Computed values

According to r²SCAN, ScB3F12 in P63/m has a gap slope with pressure of 83.3 meV/GPa, a theoretical gap slope with log volume of -1.82 eV, a theoretical least direct gap slope with log volume of -1.78 eV and a hydrostatic bulk modulus of 21.9 GPa.
At the r²SCAN level, Zn2SiF8 in C2/m shows a gap slope with pressure of 36.2 meV/GPa, a theoretical gap slope with log volume of -3.06 eV, a theoretical least direct gap slope with log volume of -3.36 eV and a hydrostatic bulk modulus of 84.5 GPa.
At the r2SCAN+rVV10 level, Cd2HgTe3 in Cc shows a gap slope with pressure of 67.8 meV/GPa, a theoretical gap slope with log volume of -2.91 eV, a theoretical least direct gap slope with log volume of -2.91 eV and a hydrostatic bulk modulus of 42.9 GPa.
According to r2SCAN+rVV10, C12H20O4 in P21 has a gap slope with pressure of 135 meV/GPa, a theoretical gap slope with log volume of -1.63 eV, a theoretical least direct gap slope with log volume of -1.86 eV and a hydrostatic bulk modulus of 12.1 GPa.
According to r²SCAN, Sr2V2O7 in P-1 has a gap slope with pressure of 14.3 meV/GPa, a theoretical gap slope with log volume of -1.06 eV, a theoretical least direct gap slope with log volume of -1.23 eV and a hydrostatic bulk modulus of 73.7 GPa.
According to r2SCAN+rVV10, CBTSe in I222 has a gap slope with pressure of -87.2 meV/GPa, a theoretical gap slope with log volume of 2.70 eV, a theoretical least direct gap slope with log volume of 2.70 eV and a hydrostatic bulk modulus of 30.9 GPa.
According to r²SCAN, GaTiTaO6 in P42nm has a gap slope with pressure of 6.9 meV/GPa, a theoretical gap slope with log volume of -1.60 eV, a theoretical least direct gap slope with log volume of -1.60 eV and a hydrostatic bulk modulus of 232 GPa.
According to r²SCAN, Cu5V2O10 in P21/c has a gap slope with pressure of -39.7 meV/GPa, a theoretical gap slope with log volume of 2.14 eV, a log moment slope with log volume of 0.12 and a hydrostatic bulk modulus of 53.9 GPa.
At the r²SCAN level, TiMg3SrN4 in Cm shows a gap slope with pressure of 7.4 meV/GPa, a theoretical gap slope with log volume of -0.84 eV, a theoretical least direct gap slope with log volume of -3.47 eV and a hydrostatic bulk modulus of 114 GPa.
According to r²SCAN, titanite-type CaGe2O5 in C2/c has a gap slope with pressure of 70.8 meV/GPa, a theoretical gap slope with log volume of -9.52 eV, a theoretical least direct gap slope with log volume of -9.33 eV and a hydrostatic bulk modulus of 134 GPa.
According to r²SCAN, La5B4N9 in Pbcm has a gap slope with pressure of -7.0 meV/GPa, a theoretical gap slope with log volume of 0.94 eV, a theoretical least direct gap slope with log volume of 0.94 eV and a hydrostatic bulk modulus of 133 GPa.
At the r²SCAN level, Ag2VO3F in P21/c shows a gap slope with pressure of -14.7 meV/GPa, a theoretical gap slope with log volume of 1.08 eV, a theoretical least direct gap slope with log volume of 1.15 eV and a hydrostatic bulk modulus of 73.6 GPa.
According to r²SCAN, niocalite (NbCa7Si4O17F) has a gap slope with pressure of 19.8 meV/GPa, a theoretical gap slope with log volume of -2.01 eV, a theoretical least direct gap slope with log volume of -1.94 eV and a hydrostatic bulk modulus of 102 GPa.
According to r2SCAN+U, adamite-type cobalt hydroxyphosphate has a gap slope with pressure of -21.5 meV/GPa, a theoretical gap slope with log volume of 1.94 eV, a theoretical least direct gap slope with log volume of 1.94 eV, a log moment slope with log volume of 0.02 and a hydrostatic bulk modulus of 90.4 GPa.
According to r2SCAN+U, Ni2CuTeO6 in P1 has a gap slope with pressure of -11.1 meV/GPa, a theoretical gap slope with log volume of 1.85 eV, a theoretical least direct gap slope with log volume of 1.46 eV, a log moment slope with log volume of 0.08 and a hydrostatic bulk modulus of 166 GPa.
According to r2SCAN+U, potassium hexafluoromolybdate(III) in Fm-3m has a gap slope with pressure of 37.3 meV/GPa, a theoretical gap slope with log volume of -1.49 eV, a theoretical least direct gap slope with log volume of -1.88 eV, a log moment slope with log volume of 0.02 and a hydrostatic bulk modulus of 39.9 GPa.
According to r2SCAN+U, CrLi5Cl8 in Cmmm has a gap slope with pressure of -8.3 meV/GPa, a theoretical gap slope with log volume of 0.21 eV, a theoretical least direct gap slope with log volume of 0.09 eV, a log moment slope with log volume of 0.05 and a hydrostatic bulk modulus of 25.7 GPa.
According to r²SCAN, AuYO2 in R-3m has a gap slope with pressure of -16.0 meV/GPa, a theoretical gap slope with log volume of 1.93 eV, a theoretical least direct gap slope with log volume of 1.93 eV and a hydrostatic bulk modulus of 120 GPa.
According to r²SCAN, CaPdSeO6 in P312 has a gap slope with pressure of 17.2 meV/GPa, a theoretical gap slope with log volume of -1.90 eV, a theoretical least direct gap slope with log volume of -2.27 eV and a hydrostatic bulk modulus of 111 GPa.
At the r²SCAN level, Ca2InOsO6 in P21/c shows a gap slope with pressure of 3.1 meV/GPa, a theoretical gap slope with log volume of -0.52 eV, a theoretical least direct gap slope with log volume of -0.54 eV, a log moment slope with log volume of 0.06 and a hydrostatic bulk modulus of 166 GPa.
At the r²SCAN level, half-Heusler CoNbGe shows a gap slope with pressure of 4.2 meV/GPa, a theoretical gap slope with log volume of -0.81 eV, a theoretical least direct gap slope with log volume of -0.70 eV and a hydrostatic bulk modulus of 195 GPa.
At the r2SCAN+rVV10 level, CeSI in Pbca shows a gap slope with pressure of -8.5 meV/GPa, a theoretical gap slope with log volume of 0.37 eV, a theoretical least direct gap slope with log volume of 0.26 eV, a log moment slope with log volume of 0.07 and a hydrostatic bulk modulus of 43.4 GPa.
According to r²SCAN, scandium(III) selenide in R-3 has a gap slope with pressure of -38.7 meV/GPa, a theoretical gap slope with log volume of 2.10 eV, a theoretical least direct gap slope with log volume of 2.24 eV and a hydrostatic bulk modulus of 54.2 GPa.
At the r2SCAN+U level, Ti3Mn3Sb2O16 in P1 shows a gap slope with pressure of -17.5 meV/GPa, a theoretical gap slope with log volume of 2.26 eV, a theoretical least direct gap slope with log volume of 2.01 eV, a log moment slope with log volume of 0.26 and a hydrostatic bulk modulus of 129 GPa.